isolated system of one neutral lithium atom and one neutral chlorine atom, lowest electronic state found, interaction energy divided by the bare nuclear Coulomb repulsion by scalar-relativistic r²SCAN (remark: not checked against measurements) → Coulomb screening factor for atoms 0.6 Å apart 0.0795, Coulomb screening factor for atoms 0.7 Å apart 0.0587, Coulomb screening factor for atoms 0.8 Å apart 0.0456, Coulomb screening factor for atoms 0.9 Å apart 0.0359, Coulomb screening factor for atoms 1 Å apart 0.0268, Coulomb screening factor for atoms 1.1 Å apart 0.0181